Computed values

[transition-state theory on r2SCAN+rVV10] Si30C10O55H30 model of organosilicate glass (SiCOH) with a methyl-to-silicon ratio of 1:3, reaction Si-CH3 + NH3 → Si-NH2 + CH4 of one molecule with one Si-CH3 bond, one representative site, d(Si–C) = 1.83 Å, attacked Si bound to 3 O + 1 C, leaving C to 3 H + 1 Si, ∠Si–C–X = 109°, 111°, 112° (remark: not checked against measurements; the glass is a bond-switching model; may be several orders of magnitude too high; no tunnelling or back reaction): log10 of the first-order rate constant in s⁻¹ at 25 °C for a molecule adjacent to the bond = -30.6, log10 per-bond rate (s⁻¹, equilibrated with 1 bar of gas, 25 °C) = -30.9
[r2SCAN+rVV10 + harmonic transition-state theory on rescaled rev-vdW-DF2 geometries and vibrations] outdiffusion of nitrogen at the Al3Ta(110) surface with Al termination, 1.4 × 10¹⁴ N atoms/cm², migration from the most favorable site 2.15–4.3 Å deep to the most favorable one no deeper than 2.15 Å (remark: not checked against measurements): log10 of the rate coefficient in 1/s at 200 °C = 0.3, log10 of the rate coefficient in 1/s at 300 °C = 2.5, log10 of the rate coefficient in 1/s at 400 °C = 4.0
[BEEF-vdW + harmonic transition-state theory on rescaled rev-vdW-DF2 geometries and vibrations] inward diffusion of H at the Ru/Si-terminated CsCl-type RuSi(110) surface, H areal density 1.4 × 10¹⁴ cm⁻², depth 0–2.15 Å → 2.15–4.3 Å, lowest-energy subsurface site in each range, w/o tunneling (remark: not checked against measurements): log10 of the rate coefficient in 1/s at 200 °C = 5.1, log10 of the rate coefficient in 1/s at 300 °C = 6.4, log10 of the rate coefficient in 1/s at 400 °C = 7.4
[RPBE + harmonic transition-state theory on rescaled rev-vdW-DF2 geometries and vibrations] near-surface diffusion of F away from the bulk in Al/Sc-terminated Al3Sc(111), 1.1 × 10¹⁴ F atoms/cm², migration from the most favorable site 2.15–4.3 Å deep to the most favorable one no deeper than 2.15 Å (remark: not checked against measurements): log10 of the rate coefficient in 1/s at 200 °C = 11.4, log10 of the rate coefficient in 1/s at 300 °C = 11.6, log10 of the rate coefficient in 1/s at 400 °C = 11.8
[transition-state theory on r2SCAN-D4//PBE0-D3(BJ) with Lindemann falloff] gas-phase reaction CH3C(CH2)OH → CH2CCH2 + H2O (remark: the same calculation in ωB97M-V missed its lab check on main-group rates): log10 of the first-order rate constant in s⁻¹ at 300 °C under 100 Pa of N2 = -15.1
[transition-state theory on PBE0-D3(BJ) with Lindemann falloff] gas-phase reaction AlH2Br → AlH + HBr (remark: the same calculation in ωB97M-V missed its lab check on main-group rates; the saddle lies below the separated products): log10 of the first-order rate constant in s⁻¹ at 300 °C under 100 Pa of N2 = -13.4
[transition-state theory on r2SCAN+rVV10] BPSG oxide with atomic ratios B/Si = 3/14 and P/Si = 2/14 (simulation cell Si28B6P4O75), reaction B-O + HCl → B-Cl + H-O of one molecule with one B-O bond, for cleavage of an individual 1.37 Å B–O bond chosen for a low-lying transition state, target B bearing 3 O, departing O shared by 1 B and 1 Si, bridging angle 118° (remark: not checked against measurements; the glass is a bond-switching model; may be several orders of magnitude too high; the attacked bond doesn't fully break; no tunnelling or back reaction): log10 of the first-order rate constant in s⁻¹ at 25 °C for a molecule adjacent to the bond = -9.4, log10 per-bond rate (s⁻¹, equilibrated with 1 bar of gas, 25 °C) = -9.4
[rev-vdW-DF2 + harmonic transition-state theory] inward diffusion of O at the Pt(111) surface, 2.1 O atoms/nm², from its most stable site on the surface to that up to 2.15 Å deep: log10 of the rate coefficient in 1/s at 200 °C = -23.1, log10 of the rate coefficient in 1/s at 300 °C = -16.8, log10 of the rate coefficient in 1/s at 400 °C = -12.4
[RPBE + harmonic transition-state theory on rescaled rev-vdW-DF2 geometries and vibrations] near-surface diffusion of H away from the bulk in Ni/Si-terminated NiSi(010), axes b < a < c, 1.7 H atoms/nm², from its most stable site up to 2.15 Å deep to that on the surface, no tunneling (remark: not checked against measurements): log10 of the rate coefficient in 1/s at 200 °C = 12.2, log10 of the rate coefficient in 1/s at 300 °C = 12.4, log10 of the rate coefficient in 1/s at 400 °C = 12.5
[BEEF-vdW + harmonic transition-state theory on rescaled rev-vdW-DF2 geometries and vibrations] B in-diffusion at Si-terminated CoSi2(111), B coverage 2.0 atoms/nm², from the most stable surface site to the most stable subsurface site up to 2.58 Å deep (remark: not checked against measurements; the thin clean slab is slightly more stable with its upper planes slid): log10 of the rate coefficient in 1/s at 200 °C = -1.4, log10 of the rate coefficient in 1/s at 300 °C = 1.1, log10 of the rate coefficient in 1/s at 400 °C = 2.8
[transition-state theory on r2SCAN-D4//PBE0-D3(BJ) with Lindemann falloff] gas-phase reaction Cu(iPr-amd) → Cu(CH3) + CH3CH(CH3)NC(CH3)NCHCH3, iPr-amd: N,N'-diisopropylacetamidinate (remark: the same calculation in ωB97M-V missed its lab check on main-group rates; the saddle lies below the separated products): log10 of the first-order rate constant in s⁻¹ at 300 °C under 100 Pa of N2 = 6.2
[RPBE + harmonic transition-state theory on rescaled rev-vdW-DF2 geometries and vibrations] subsurface H migration toward the Si-terminated (112) surface of tetragonal-phase WSi2, H coverage 1.2 nm⁻², lowest-energy subsurface site (depth ≤ 2.15 Å) → lowest-energy adsorption site, no tunneling correction (remark: not checked against measurements): log10 of the rate coefficient in 1/s at 200 °C = 7.8, log10 of the rate coefficient in 1/s at 300 °C = 8.8, log10 of the rate coefficient in 1/s at 400 °C = 9.5
[transition-state theory on r2SCAN-D4//PBE0-D3(BJ) with Lindemann falloff] the gas-phase reaction SiCl3OC(CH3)(CHC(CH3)(O)) → CH3CCC(CH3)O + SiCl3OH (remark: the same calculation in ωB97M-V missed its lab check on main-group rates): log10 of the first-order rate constant in s⁻¹ at 300 °C under 100 Pa of N2 = -12.5
[r2SCAN+rVV10 + harmonic transition-state theory on rescaled rev-vdW-DF2 geometries and vibrations] N in-diffusion at Si-terminated TaSi2(10-12), 1.0 × 10¹⁴ N atoms/cm², migration from the most favorable site no deeper than 2.15 Å to the most favorable one 2.15–4.3 Å deep (remark: not checked against measurements; rough, as the saddle is mainly a motion of other atoms; the saddle leads to a state with a displaced host atom): log10 of the rate coefficient in 1/s at 200 °C = -1.5, log10 of the rate coefficient in 1/s at 300 °C = 1.1, log10 of the rate coefficient in 1/s at 400 °C = 2.9
[BEEF-vdW + harmonic transition-state theory on rescaled rev-vdW-DF2 geometries and vibrations] inward diffusion of N at the Mo(111) surface, 1.9 N atoms/nm², from its most stable site up to 2.15 Å deep to that 2.15 to 4.3 Å deep: log10 of the rate coefficient in 1/s at 200 °C = 2.3, log10 of the rate coefficient in 1/s at 300 °C = 4.2, log10 of the rate coefficient in 1/s at 400 °C = 5.5
[RPBE + harmonic transition-state theory on rescaled rev-vdW-DF2 geometries and vibrations] outward diffusion of B at the Rh(111) surface, 1.8 B atoms/nm², from its most stable site 2.15 to 4.3 Å deep to that up to 2.15 Å deep (remark: not checked against measurements): log10 of the rate coefficient in 1/s at 200 °C = -12.7, log10 of the rate coefficient in 1/s at 300 °C = -8.2, log10 of the rate coefficient in 1/s at 400 °C = -5.0